Simulation summary

Pd2Si (palladium silicide) (#189), vacancy-mediated migration of platinum, on Pd's site, paired with a vacancy of Pd by r²SCAN -> QB(Pt, TS) from Bader charge analysis -0.73 e, local magnetic moment on Pt in the transition state 0 μB, saddle-point relaxation volume -2.1 Å3, minimum Pt-Si distance at the transition state 2.51 Å, minimum Pt-Pd distance at the transition state 2.84 Å
B-for-Si substitution at the coincidence interface of O-terminated α-quartz SiO2(0001) on tetragonal MoSi2(110), substituting on the most compressed Si site, one solute atom per 1.59 nm², matched at 9:7 surface cells, rotated by 19°, SiO2 strained by 4.4% and 4% by r²SCAN (remark: not checked against measurements; an idealized interface, with no sites tried inside the SiO2; the partner has distorted) -> segregation energy from substitutional solution in the MoSi2 bulk (negative when the solute is bound) -0.48 eV
W (Im-3m), Bi migration by the vacancy mechanism, on W's site, paired with a vacancy of W by RPBE on r²SCAN geometries (remark: the same calculation in r2SCAN missed its lab check on differences between solutes) -> activation energy of diffusion with equilibrium vacancies 4.32 eV, extrinsic diffusion activation energy (fixed vacancy concentration) 1.08 eV
bare monoclinic-phase HfO2 (-111) substrate, C atom (bonded to 3 H and Al, and to Hf of the surface) of intact adsorbed AlMe3, coverage 0.76 per nm² by r²SCAN ΔSCF on r²SCAN+rVV10 geometries (remark: not checked against measurements) -> C 1s core-level shift with respect to C bound to 3 H and Al in gaseous TMA -0.83 eV, ΔBE_initial(C 1s) vs. C bonded to 3 H and Al in AlMe3(g) 0.61 eV, final-state (screening) contribution to the C 1s core-level shift relative to C bonded to 3 H and Al in gaseous AlMe3 -1.44 eV